Computed values

- Rh(CH2CHCH2)(CO)2 + O → Rh(CO)2 + CH2CH(CH2)O reaction with all species adsorbed on Rh(100): rev-vdW-DF2 (remark: the saddle is only one stage's, and another may be higher; a much lower path may exist; DFT didn't follow the whole path) Rh-C distance in the transition state (breaking bond) 2.16 Å, C-O distance in the transition state (forming bond) 2.05 Å, magnitude of the transition state's imaginary frequency (rigid slab) 333 cm-1, net Bader charge on the adsorbate in the transition state -0.78 e, zero-point correction to the forward barrier -0.01 eV
- Si2Cl6/CoSi(100) (Co/Si termination, acac precoverage 2.6 × 10¹⁴ cm⁻²), 1.56 nm² cell, acac: acetylacetonate: optB88-vdW//rev-vdW-DF2 (remark: a rough estimate, and no saddle) energy to press the molecule through the layer, relative to the gas 1.52 eV
- amorphous indium zinc oxide with an atomic In:Zn ratio of 1:5, Zn atom (bonded to 3 O and 1 H; to 4 O without the defect; 1.78 Å from the defect) at an O vacancy holding one H (charge +1; as H on metal; the missing O was bonded to 4 Zn; nearest metals Zn at 1.9 Å, Zn at 2.0 Å, Zn at 2.0 Å, Zn at 2.6 Å and In at 3.0 Å): HSE06 on r²SCAN geometries (remark: such values missed their lab check; a learned potential made the glass) quadrupole coupling C_Q of ⁶⁷Zn -27.5 MHz
- hydroxylated wurtzite ZnO(10-10) slab with surface densities of 3.0 terminal OH, 3.0 bridging OH and 3.0 H2O per nm², C atom (in C3H9Si; bonded to 3 H and Si; one of 3 alike) of reacted SiMe3Cl (split into C3H10OSi (with OH from the slab, with no bond to the surface) and Cl (on Zn)), adsorbed at a surface density of 0.75 × 10¹⁴ per cm²: r²SCAN+rVV10 (remark: other products may be lower) bond length C-H 1.09 Å, bond length C-Si 1.86 Å, height above the adsorbate-free surface's top heavy atom 2.2 Å
- substitutional K on the Pd site in amorphous Pd80Si20, mean of the per-site values: r2SCAN (remark: not checked against measurements; a learned potential made the glass) substitution energy (against bulk K and bulk Pd) 2.09 eV
- diamond cubic Si (Fd-3m), interstitial Si, net spin 1 μB at charge +1 and 0 μB at charge 0, in a metastable form at charge +1: r2SCAN (remark: one charge is never the lowest (negative U)) mass-weighted displacement ΔQ between the charge states (+1/0) 8.68 amu^½ Å, largest displacement of an atom between the charge states (+1/0) 1.29 Å
- a-In–Ga–Zn–O with cation ratio In:Ga:Zn = 5:1:6, O atom (bonded to 2 In, 1 Ga and 1 Zn; to 1 In, 1 Ga and 1 Zn without the defect; 3.23 Å from the defect) at interstitial H (charge +1; as a hydroxyl; nearest metals In at 2.6 Å, In at 2.7 Å, In at 2.7 Å, Zn at 2.9 Å and Ga at 2.9 Å): r2SCAN (remark: not checked against measurements; a learned potential made the glass; includes a lasting rearrangement of the glass; without the cell's charged background, about 0.2 eV higher per unit of positive charge; with the core hole its sign may differ) initial-state O 1s binding-energy shift (relative to its element's mean in the defect-free film) 0.58 eV, initial-state O 1s binding-energy shift (relative to the same atom without the defect) 0.38 eV
- hydroxylated monoclinic HfO2(001), with 7.6 bridging OH per nm², reaction O-H* + O-SiH(NMe2)2* → (O)2SiH(NMe2)* + HNMe2 (later ligand exchange; following O-H* + SiH(NMe2)3 → O-SiH(NMe2)2* + HNMe2; the grafted Si is bonded to one O of the surface), periodic cell with a 1.06 nm² cross section: RPBE//r²SCAN+rVV10 (remark: not checked against measurements; the by-product is still bonded) reaction energy (to the adsorbed products, before desorption) 0.66 eV, desorption energy of the gaseous product -0.53 eV
- rutile GeO2, complex formed by Ge-site Si and an O vacancy, charge +1, spin 1/2, about C2v symmetry, nucleus: Ge with 6 O at 1.88 to 1.93 Å, 3.41 Å from the atom with the most spin: HSE06 (remark: this charge is never the stable one; the isotropic part lacks core polarization) isotropic ⁷³Ge hyperfine coupling a -39.4 MHz, axial ⁷³Ge hyperfine coupling b (A∥ = a + 2b) -1.48 MHz
- alpha-Al2O3 (R-3c), complex formed by Al-site Ge and Al-site Hf, minimum-energy configuration at every charge state: HSE06 (remark: not checked against measurements) relaxation volume (charge 0) 19.8 Å³, slope of the formation energy with tensile biaxial strain in the (001) plane (charge 0) -551 meV/%, slope of the formation energy with tensile strain under uniaxial stress along [100] (charge 0) -193 meV/%
- ZnInGaO4 (R3m), In-site Ir, ordered structure, neutral charge state, defect concentration 1×10²⁰ cm⁻³: HSE06 (partly with r²SCAN force constants) + T-matrix and Boltzmann transport (remark: the same calculation in r2SCAN missed its lab check; the real, disordered material conducts heat much less well) mean phonon-defect scattering rate (0.5 THz) 0.010 ns⁻¹, mean phonon-defect scattering rate (1 THz) 0.14 ns⁻¹, mean phonon-defect scattering rate (1.5 THz) 0.62 ns⁻¹, mean phonon-defect scattering rate (2 THz) 1.3 ns⁻¹, mean phonon-defect scattering rate (3 THz) 32 ns⁻¹, mean phonon-defect scattering rate (4 THz) 21 ns⁻¹
- 4H-SiC (P63mc), As on Si's site next to F on C's site, 4H polytype, charge +1, spin 1/2, on the hexagonal site of Si and the quasi-cubic site of C, about C1 symmetry, nucleus: C with 4 Si at 1.87 to 1.89 Å, 4.62 Å from the atom with the most spin: HSE06 isotropic ¹³C hyperfine coupling a 21.5 MHz, axial ¹³C hyperfine coupling b (A∥ = a + 2b) 1.07 MHz, net spin on the atom (in its Voronoi cell) 0.013 electrons, net s spin on the atom (in its PAW sphere) 0.003 electrons, net p spin on the atom (in its PAW sphere) 0.005 electrons